Formula	Space group	Functional	Remark	Formation energy [eV/atom]
monoclinic KCaBrI$_2$	P2$_1$/m, monoclinic	HSE06	doubtful: it relaxed to a cell whose proportions differ from the given one's by over 8%	-1.91